## ordered In0.5Ga0.5S0.5Se0.5 in R3m
PET-MAD-S 1.6+D3(BJ) (machine-learned potential) results
remark: without LO-TO splitting
maximum zone-center phonon frequency (no LO-TO splitting): 303 cm-1